Calculated properties

Task: estimate the harmonic transition-state theory on rev-vdW-DF2 result for the reaction SiH3Cl* → SiH3* + Cl* on Si-terminated C54-TiSi2(111) precovered with 15.4 F per nm² (1.36 nm² cell) (remark: this method missed its lab check on clean surfaces' barriers; the surface itself rearranges; the layer rearranges into a lower form than its reference; the layer has a lower arrangement that the search missed; the barrier may be too high, as the path starts above the reactants' lowest state; counts from the reactant's rearranged layer; the top may be too high, as its layer is in a higher form than the reactant's; may include a further rebuilding of the surface).
Answer: log10 of the forward rate constant in s⁻¹ (200 °C) -9.2, log10 of the forward rate constant in s⁻¹ (300 °C) -5.7 and log10 of the forward rate constant in s⁻¹ (400 °C) -3.3

Task: estimate the harmonic transition-state theory on rev-vdW-DF2 result for the reaction PH2* → PH* + H* on Al-terminated NiAl(100) (remark: this method missed its lab check on barriers).
Answer: log10 of the forward rate constant in s⁻¹ (200 °C) 7.4, log10 of the forward rate constant in s⁻¹ (300 °C) 8.4, log10 of the forward rate constant in s⁻¹ (400 °C) 9.2 and log10 of the backward rate constant in s⁻¹ (300 °C, per site at unit coverages) 0.5

Q: What does harmonic transition-state theory on rev-vdW-DF2 give for the reaction Al(hfac)(CH3)2* → Al(CH3)2* + hfac* on Al/Cu-terminated θ-CuAl2(101) (hfac: hexafluoroacetylacetonate) (remark: this method missed its lab check on barriers; no saddle, and the path may rise further)?
A: The log10 of the forward rate constant in s⁻¹ (200 °C) is 6.3, the log10 of the forward rate constant in s⁻¹ (300 °C) is 7.8, the log10 of the forward rate constant in s⁻¹ (400 °C) is 8.9 and the log10 of the reaction probability per collision from the gas (300 °C) is 0.0.

Task: estimate the harmonic transition-state theory on RPBE//rev-vdW-DF2 result for N2O(ads) → NO(ads) + N(ads) on Ru(0001) at a CO precoverage of 9.8 nm⁻² (supercell area of 1.02 nm²) (remark: the barrier may be too high, as the path starts above the reactants' lowest state; the reactant is unbound in this method, so this means little).
Answer: log10 of the forward rate constant in s⁻¹ (200 °C) 6.0, log10 of the forward rate constant in s⁻¹ (300 °C) 7.1 and log10 of the forward rate constant in s⁻¹ (400 °C) 7.8

Q: What does harmonic transition-state theory on optB88-vdW//rev-vdW-DF2 give for CH3CH2OH(ads) → CH2CH2OH(ads) + H(ads) on Mo(110) at a N(CH3)2 precoverage of 4.5 nm⁻² (supercell area of 1.12 nm²) (remark: the same calculation in rev-vdW-DF2 missed its lab check on clean surfaces' barriers; the layer rearranges into a higher form than its reference, and a lower one may exist)?
A: The log10 of the forward rate constant in s⁻¹ (200 °C) is 2.9, the log10 of the forward rate constant in s⁻¹ (300 °C) is 4.6, the log10 of the forward rate constant in s⁻¹ (400 °C) is 5.8, the log10 of the backward rate constant in s⁻¹ (300 °C, per site at unit coverages) is 4.7 and the log10 of the reaction probability per collision from the gas (300 °C, if the layer doesn't block it) is -7.5.

Q: What does harmonic transition-state theory on rev-vdW-DF2 give for the reaction Si3H8* → SiH3SiH2* + SiH3* on Si-terminated NbSi2(10-12) precovered with 7.8 CH3O per nm² (1.53 nm² cell) (remark: this method missed its lab check on clean surfaces' barriers; the surface itself rearranges; an adsorbed state may be short-lived; it may split as it lands; only an estimate, as no saddle converged)?
A: The log10 of the forward rate constant in s⁻¹ (200 °C) is -13.7, the log10 of the forward rate constant in s⁻¹ (300 °C) is -8.9 and the log10 of the forward rate constant in s⁻¹ (400 °C) is -5.6.

Q: What does harmonic transition-state theory on rev-vdW-DF2 give for the reaction Ir(cyclo[CCH2CH2CHCHCH2CH2CH])(Cp)* → Ir(Cp)* + cyclo[CCH2CH2CHCHCH2CH2CH]* on Ir(100) (remark: this method missed its lab check on barriers; an adsorbate's ring lies on the surface, and has nearly left its metal; the saddle is mainly another motion than the bond's breaking; further bonds break past the saddle)?
A: The log10 of the forward rate constant in s⁻¹ (200 °C) is 3.2, the log10 of the forward rate constant in s⁻¹ (300 °C) is 5.1 and the log10 of the forward rate constant in s⁻¹ (400 °C) is 6.5.

Q: What does harmonic transition-state theory on rev-vdW-DF2 give for CH2C(C)NH2* → CHC(C)NH2* + H* on Co/Si-terminated CoSi2(110) (remark: this method missed its lab check on barriers)?
A: The log10 of the forward rate constant in s⁻¹ (200 °C) is 9.9, the log10 of the forward rate constant in s⁻¹ (300 °C) is 10.7, the log10 of the forward rate constant in s⁻¹ (400 °C) is 11.2 and the log10 of the backward rate constant in s⁻¹ (300 °C, per site at unit coverages) is 9.7.

Q: What does harmonic transition-state theory on rev-vdW-DF2 give for SiH2I2* → SiH2I* + I* on Co-precovered Co/Si-terminated CoSi(100) (20.5 Co/nm²) (supercell area of 1.17 nm²) (remark: this method missed its lab check on clean surfaces' barriers; an adsorbed state may be short-lived; it may split as it lands; further bonds break past the saddle)?
A: The log10 of the forward rate constant in s⁻¹ (200 °C) is 12.2, the log10 of the forward rate constant in s⁻¹ (300 °C) is 12.3 and the log10 of the forward rate constant in s⁻¹ (400 °C) is 12.4.

Task: estimate the harmonic transition-state theory on optB88-vdW//rev-vdW-DF2 result for the reaction Mo(Cp)* → Mo(cyclo[CCHCHCHCH])* + H* on Si-terminated Mo5Si3(110) (remark: the same calculation in rev-vdW-DF2 missed its lab check on barriers).
Answer: log10 of the forward rate constant in s⁻¹ (200 °C) -2.8, log10 of the forward rate constant in s⁻¹ (300 °C) -0.2, log10 of the forward rate constant in s⁻¹ (400 °C) 1.7 and log10 of the backward rate constant in s⁻¹ (300 °C, per site at unit coverages) 5.1

Q: What does harmonic transition-state theory on optB88-vdW//rev-vdW-DF2 give for the reaction HfCp(NH)* + H* → Hf(NH)* + CpH* on Hf/N-terminated HfN(100) (remark: the same calculation in rev-vdW-DF2 missed its lab check on barriers; the saddle is only one stage's, and another may be higher; DFT didn't follow the whole path)?
A: The log10 of the forward rate constant in s⁻¹ (200 °C, per site at unit coverages) is -8.4, the log10 of the forward rate constant in s⁻¹ (300 °C, per site at unit coverages) is -4.9, the log10 of the forward rate constant in s⁻¹ (400 °C, per site at unit coverages) is -2.4 and the log10 of the backward rate constant in s⁻¹ (300 °C, per site at unit coverages) is 10.1.

Task: estimate the harmonic transition-state theory on optB88-vdW//rev-vdW-DF2 result for the reaction SiH3N(CH3)2* → SiH2N(CH3)2* + H* on Mo/Si-terminated tetragonal MoSi2(110) (remark: the same calculation in rev-vdW-DF2 missed its lab check on barriers).
Answer: log10 of the forward rate constant in s⁻¹ (200 °C) 9.6, log10 of the forward rate constant in s⁻¹ (300 °C) 10.1, log10 of the forward rate constant in s⁻¹ (400 °C) 10.3, log10 of the backward rate constant in s⁻¹ (300 °C, per site at unit coverages) 8.7 and log10 of the reaction probability per collision from the gas (300 °C) 0.0

Q: What does harmonic transition-state theory on r²SCAN+rVV10//rev-vdW-DF2 give for the reaction Si2H6* + I* → SiH3SiH2* + HI* on Si-terminated Mo3Si(110) precovered with 5.9 I per nm² (1.35 nm² cell) (remark: the same calculation in rev-vdW-DF2 missed its lab check on clean surfaces' barriers; it may split as it lands; the barrier may be too high, as the path starts above the reactants' lowest state; the layer rearranges into a higher form than its reference, and a lower one may exist)?
A: The log10 of the forward rate constant in s⁻¹ (200 °C, per site at unit coverages) is -2.9, the log10 of the forward rate constant in s⁻¹ (300 °C, per site at unit coverages) is -0.4 and the log10 of the forward rate constant in s⁻¹ (400 °C, per site at unit coverages) is 1.3.

Q: What does harmonic transition-state theory on r²SCAN+rVV10//rev-vdW-DF2 give for the reaction TaBr5* → TaBr4* + Br* on Si-terminated TaSi2(10-12) precovered with 7.9 Cl per nm² (1.53 nm² cell) (remark: the same calculation in rev-vdW-DF2 missed its lab check on clean surfaces' barriers; the surface itself rearranges; the layer rearranges into a lower form than its reference; counts from the reactant's rearranged layer; the top may be too high, as its layer is in a higher form than the reactant's; may include a further rebuilding of the surface; may be too fast, as any rise to the separated fragments isn't counted)?
A: The log10 of the forward rate constant in s⁻¹ (200 °C) is -0.6, the log10 of the forward rate constant in s⁻¹ (300 °C) is 1.7 and the log10 of the forward rate constant in s⁻¹ (400 °C) is 3.4.

Q: What does harmonic transition-state theory on r²SCAN+rVV10//rev-vdW-DF2 give for the reaction Hhfac* → hfac* + H* on Rh(100) (Hhfac: hexafluoroacetylacetone (enol), hfac: hexafluoroacetylacetonate) (remark: the same calculation in rev-vdW-DF2 missed its lab check on barriers)?
A: The log10 of the forward rate constant in s⁻¹ (200 °C) is 5.1, the log10 of the forward rate constant in s⁻¹ (300 °C) is 6.6, the log10 of the forward rate constant in s⁻¹ (400 °C) is 7.7, the log10 of the backward rate constant in s⁻¹ (300 °C, per site at unit coverages) is 4.4 and the log10 of the reaction probability per collision from the gas (300 °C) is 0.0.

Q: What does harmonic transition-state theory on r²SCAN+rVV10//rev-vdW-DF2 give for the reaction Pt(Cp)* + H* → Pt* + CpH* on Pt(111) (remark: the same calculation in rev-vdW-DF2 missed its lab check on barriers; the saddle is only one stage's, and another may be higher; DFT didn't follow the whole path)?
A: The log10 of the forward rate constant in s⁻¹ (200 °C, per site at unit coverages) is -1.0, the log10 of the forward rate constant in s⁻¹ (300 °C, per site at unit coverages) is 1.4, the log10 of the forward rate constant in s⁻¹ (400 °C, per site at unit coverages) is 3.1 and the log10 of the backward rate constant in s⁻¹ (300 °C, per site at unit coverages) is 5.3.

Q: What does harmonic transition-state theory on RPBE//rev-vdW-DF2 give for Al(CH3CH(CH2)CH3)3I* ⟶ Al(CH3CH(CH2)CH3)3* + I* over Al/Cu-terminated η2-CuAl(001) (cell axes b < c < a)?
A: The log10 of the forward rate constant in s⁻¹ (200 °C) is 10.2, the log10 of the forward rate constant in s⁻¹ (300 °C) is 10.7 and the log10 of the forward rate constant in s⁻¹ (400 °C) is 11.0.

Task: estimate the harmonic transition-state theory on optB88-vdW//rev-vdW-DF2 result for the reaction Ni(CH2CHCH2)(Cp)* → Ni(CH2CCH2)(Cp)* + H* on Si-terminated NiSi2(111) precovered with 5.2 CH2CHCH2 per nm² (supercell area of 1.15 nm²) (remark: the same calculation in rev-vdW-DF2 missed its lab check on clean surfaces' barriers; the surface itself rearranges; the layer rearranges into a lower form than its reference; the layer has a lower arrangement that the search missed; counts from the reactant's rearranged layer; the top may be too high, as its layer is in a higher form than the reactant's; the search may have missed a lower arrangement of the layer; may be too fast, as any rise to the separated fragments isn't counted).
Answer: log10 of the forward rate constant in s⁻¹ (200 °C) -14.6, log10 of the forward rate constant in s⁻¹ (300 °C) -10.1 and log10 of the forward rate constant in s⁻¹ (400 °C) -6.9

Task: estimate the harmonic transition-state theory on RPBE//rev-vdW-DF2 result for the reaction Ru(cyclo[CCHCHCHCH])(Cp)* → Ru(Cp)* + cyclo[CCHCHCHCH]* on Al/Ru-terminated RuAl(110) (remark: an adsorbate's ring lies on the surface, and has nearly left its metal; the barrier may be too low, as DFT didn't follow the whole path).
Answer: log10 of the forward rate constant in s⁻¹ (200 °C) 5.8, log10 of the forward rate constant in s⁻¹ (300 °C) 7.1 and log10 of the forward rate constant in s⁻¹ (400 °C) 8.0

Q: What does harmonic transition-state theory on rev-vdW-DF2 give for the reaction ZrCp2Cl2* → ZrCp2Cl* + Cl* on Al-terminated D023-ZrAl3(110) (remark: this method missed its lab check on barriers; the barrier may be too low, as DFT didn't follow the whole path)?
A: The log10 of the forward rate constant in s⁻¹ (200 °C) is 7.6, the log10 of the forward rate constant in s⁻¹ (300 °C) is 8.3, the log10 of the forward rate constant in s⁻¹ (400 °C) is 8.9, the log10 of the backward rate constant in s⁻¹ (300 °C, per site at unit coverages) is 3.7 and the log10 of the reaction probability per collision from the gas (300 °C) is -0.9.

Task: estimate the harmonic transition-state theory on r²SCAN+rVV10//rev-vdW-DF2 result for the reaction SiH3N(CH3)2* → SiH2N(CH3)2* + H* on Si-terminated IrSi(011) (axes b < a < c) precovered with 3.8 PF3 per nm² (supercell area of 1.57 nm²) (remark: the same calculation in rev-vdW-DF2 missed its lab check on clean surfaces' barriers; the layer rearranges into a higher form than its reference, and a lower one may exist; may be too fast, as any rise to the separated fragments isn't counted).
Answer: log10 of the forward rate constant in s⁻¹ (200 °C) 8.4, log10 of the forward rate constant in s⁻¹ (300 °C) 9.1 and log10 of the forward rate constant in s⁻¹ (400 °C) 9.6

Task: estimate the harmonic transition-state theory on RPBE//rev-vdW-DF2 result for the splitting of AlH2(CH3)* into AlH2* and CH3* on the Ni2Al3(10-11) surface with aluminum as the outermost layer.
Answer: log10 of the forward rate constant in s⁻¹ (200 °C) 3.2, log10 of the forward rate constant in s⁻¹ (300 °C) 4.8, log10 of the forward rate constant in s⁻¹ (400 °C) 5.8, log10 of the backward rate constant in s⁻¹ (300 °C, per site at unit coverages) 6.4 and log10 of the reaction probability per collision from the gas (300 °C) 0.0

Task: estimate the harmonic transition-state theory on optB88-vdW//rev-vdW-DF2 result for Si2H6* → SiH3SiH2* + H* on the Ni/Si-terminated NiSi(010) surface (lattice parameters b < a < c) (remark: the same calculation in rev-vdW-DF2 missed its lab check on barriers; an adsorbate has partly split; further bonds break past the saddle).
Answer: log10 of the forward rate constant in s⁻¹ (200 °C) 11.1, log10 of the forward rate constant in s⁻¹ (300 °C) 11.5 and log10 of the forward rate constant in s⁻¹ (400 °C) 11.8

Task: estimate the harmonic transition-state theory on optB88-vdW//rev-vdW-DF2 result for the reaction CH2CH* → CH2* + CH* on Si/Ti-terminated Ti5Si3(0001) (remark: the same calculation in rev-vdW-DF2 missed its lab check on barriers; the program warned about an electronic state).
Answer: log10 of the forward rate constant in s⁻¹ (200 °C) 2.8, log10 of the forward rate constant in s⁻¹ (300 °C) 4.7, log10 of the forward rate constant in s⁻¹ (400 °C) 6.0 and log10 of the backward rate constant in s⁻¹ (300 °C, per site at unit coverages) -1.0